{"compound": "hexagonal ZrCu₄Al", "space_group": "P6/mmm", "method": "DFT (r2SCAN)", "bare intraband plasma frequency ħω_p [eV]": 5.17, "lowest of the three principal unscreened plasma energies [eV]": 4.82, "first (lowest) plasmon energy [eV]": 14.55, "localized surface plasmon resonance quality factor −ε1/ε2 at 633 nm": 0.63, "solar absorptance αs (opaque) [%]": 36, "VLT (10 nm film) [%]": 38}